First-principles data

1. hexagonal BaGdPd$_2$P$_2$ (P6$_3$/mmc, #194): r2SCAN meta-GGA shear modulus 40 GPa, E 105 GPa
2. orthorhombic caesium telluride (Pnma, #62): HSE06, with r2SCAN's spin-orbit correction calculated bandgap of the photodiode absorber 2.67 eV
3. MgHfF6 (R-3): r2SCAN meta-GGA (remark: with a line 88% as strong at 108 cm⁻¹) Raman shift of the strongest line above 50 cm⁻¹ 269 cm-1
4. monoclinic Ba$_3$LaO$_4$ (C2/m, #12): r2SCAN+rVV10 shear modulus 45 GPa, E 114 GPa
5. monoclinic Lu$_2$Mo$_4$O$_{15}$ (P2$_1$/c, #14): r2SCAN meta-GGA largest eigenvalue of κ$_{lat}$ (r2SCAN, phonon BTE, T = 300 K) 1.37 W/mK
6. PbBi2Se4 (R-3m): HSE06 hybrid DFT calculated lowest direct bandgap 0.77 eV; vs experiment: band gap 0.32 eV
7. tetragonal NdTeF (P4/nmm, #129): perturbation theory for the dielectric response (r2SCAN) high-frequency dielectric constant ε$_∞$ used in the polaron model 7.96
8. hexagonal SrNi$_3$S$_3$ (P6$_3$/m, #176): r2SCAN+rVV10 ρ 5.19 g/cm3, energy relative to the most stable decomposition products 116 meV atom⁻¹, E$_{coh}$ 4.61 eV per atom, DOS at E$_F$ 0.34 per eV per atom